Calculated properties

1. Sn2Ge2SeS3 [Pm]: r2SCAN, over all directions electron effective mass 0.30 m_e
2. ZnHfN$_{2}$ (110) [Pna2$_{1}$, no. 33]: r²SCAN (remark: may be polar) surface energy σ 1.80 J m⁻²
3. CdZnP4 [Pc]: r²SCAN ρ 3.89 g/cc, formation energy ΔE$_{cp}$ relative to the most competing phases 18 meV per atom, cohesive energy E$_{c}$ 2.93 eV per atom
4. calcium polonide [P6$_{3}$/mmc, no. 194]: r2SCAN+rVV10 magnetic moment per atom 0.00 μB/atom
5. Na$_{3}$MgP [P4/nmm, no. 129]: r²SCAN shear modulus 11 GPa, Young's modulus E 27 GPa
6. half-Heusler zirconium nickel tin [F$\bar{4}$3m, no. 216]: r2SCAN+rVV10 ΔH$_{f}$ -0.77 eV per atom
7. MgSnTeO$_{6}$ [P312, no. 149]: r²SCAN mean atomic volume 11.0 Å3/atom
8. GaSn$_{2}$Br$_{5}$ (103) [I4/mcm, no. 140]: r2SCAN+rVV10 surface energy σ 0.18 J m⁻²
9. Ag$_{3}$Sn$_{2}$Ge$_{3}$P$_{6}$ [I$\bar{4}$3m, no. 217], temperature: 300: Boltzmann equation in PET-MAD, on a structure that the potential relaxed and DFT didn't mean phonon thermal conductivity κ$_{ph}$ at 300 K from the Peierls-Boltzmann equation with a learned interatomic potential 0.58 W/(m·K), largest principal value of the lattice thermal conductivity tensor at 300 K (machine learning interatomic potential, phonon BTE) 0.58 W/(m·K), MLIP-BTE phonon thermal conductivity at 300 K, minimised over all directions 0.58 W/(m·K), lattice thermal conductivity anisotropy ratio κ$_{max}$/κ$_{min}$ at 300 K (BTE, machine-learned potential) 1.00, directionally averaged lattice thermal conductivity κ$_{L}$ of the isotopically pure crystal at 300 K from the phonon BTE with an ML potential 0.58 W/(m·K), average phonon broadening relative to mode frequency at 300 K from the BTE with a machine-learning force field 6.15 %
10. CrMoO$_{3}$ [R3c, no. 161]: r2SCAN+U maximum local magnetic moment 2.36 μB, magnetic polarization J 0.00 T, energy advantage of parallel spin alignment over the best alternative arrangement -87 meV per magnetic atom
11. Y$_{3}$AsN$_{4}$ [R3m, no. 160]: r²SCAN calculated band-gap energy 0.56 eV
12. WMo3Se8 [P-6m2]: r2SCAN+rVV10 r2SCAN Boltzmann-transport lattice thermal conductivity κ$_{l}$ along the best-conducting direction at 300 K 50.19 W/(m·K)
13. Ge$_{3}$TeSe$_{2}$ [P3m1, no. 156]: Boltzmann equation in r2SCAN+rVV10 fraction of the phonon thermal conductivity carried by interband tunneling at 300 K (r2SCAN BTE) 10.20 %, anisotropy factor κ$_{lat}$(max)/κ$_{lat}$(min) at T = 300 K from the BTE with the r2SCAN meta-GGA 2.07, r2SCAN BTE phonon thermal conductivity κ$_{ph}$ in the direction of poorest heat conduction at 300 K 1.23 W/(m·K), mean relative phonon linewidth at 300 K (BTE, r2SCAN) 2.98 %, average κ$_{lat}$ (r2SCAN+vdW, 300 K) 2.11 W/(m·K)
14. neodymium oxytungstate [C2/c, no. 15]: r2SCAN+U bulk modulus 119 GPa
15. PbSnSe$_{2}$ [R3m, no. 160]: HSE06 magnetic moment per atom 0.00 μB/atom
16. Zn$_{2}$AsP [P2$_{1}$2$_{1}$2$_{1}$, no. 19]: HSE06 calculated band-gap energy 1.16 eV
17. BaY2Si3O10 [P21/m]: derived from first-order quasi-harmonic phonons in HSE06 (with r2SCAN's k-mesh correction) HSE06 mismatch in average coefficient of linear thermal expansion over 300–1000 K against a target of 5 × 10⁻⁶/K 1.1 ppm/°C
18. Ti$_{4}$BN$_{2}$ [Cmcm, no. 63]: r²SCAN mean atomic volume 11.0 Å3/atom
19. DyNiAl$_{4}$ [Cmcm, no. 63]: r²SCAN mean atomic volume 16.9 Å3/atom
20. calcite-type scandium borate (01$\bar{1}$2): r²SCAN surface energy σ 1.13 J m⁻²
21. In$_{2}$GaO$_{4}$ [Fd$\bar{3}$m, no. 227]: r²SCAN ρ 6.65 g/cc, formation energy ΔE$_{cp}$ relative to the most competing phases 212 meV per atom, cohesive energy E$_{c}$ 4.35 eV per atom, DOS at E$_{F}$ 0.19 per eV per atom
22. ZnBe3Te4 [P-43m]: G0W0 with spin-orbit coupling calculated band-gap energy 2.88 eV
23. TiNb2O3 [P4/mmm]: r2SCAN+U bulk modulus 249 GPa
24. Li$_{2}$LuYFe$_{2}$H$_{12}$ [P3m1, no. 156]: HSE06 calculated direct band gap 3.50 eV
25. KB$_{3}$S$_{5}$ [P1, no. 1], gap: G0W0, wavelength: 589, thickness: 500: G0W0 from r2SCAN calculated G0W0 band gap used for the scissor correction of the spectrum 4.37 eV
26. BaPb3Dy2Ta2O12 [P21]: r²SCAN bulk modulus 118 GPa
27. Cu$_{2}$CdGeSe$_{3}$S [Cm, no. 8]: r²SCAN ρ 5.43 g/cc, formation energy ΔE$_{cp}$ relative to the most competing phases 9 meV per atom, cohesive energy E$_{c}$ 3.35 eV per atom
28. Tl3VO4 [Imm2]: HSE06 with spin-orbit coupling where it matters, at 300 K density of states effective mass of holes calculated with the HSE06 hybrid functional 1.55 m_e
29. TlTmS2 [R-3m]: PBEsol, with HSE06's band energies hole weighted mobility μ$_{w}$ (mobility × DOS mass^(3/2)) 20 cm² V⁻¹ s⁻¹, ab-plane hole mobility μ$_{h}$ for tetragonal, trigonal or hexagonal symmetry 61 cm² V⁻¹ s⁻¹
30. aluminium fluoride [Cmcm, no. 63]: r²SCAN ρ 2.86 g/cc, formation energy ΔE$_{cp}$ relative to the most competing phases 8 meV per atom, cohesive energy E$_{c}$ 5.42 eV per atom [experiment: AlF3 (R-3c): cohesive energy 510 kcal/mol, or 5.53 eV per atom (298 K); AlF3 (trigonal, R-3c): density 3.1 g/cm³]
31. Bi2MnO4 [P21/c]: r2SCAN+U shear modulus 19 GPa, Young's modulus E 48 GPa
32. trigonal Zn2InPSe2 [No. 156], temperature: 300: HSE06 lattice part of the thermal conductivity parallel to c at 300 K (Boltzmann transport theory, HSE06 hybrid DFT) 12.59 W/(m·K)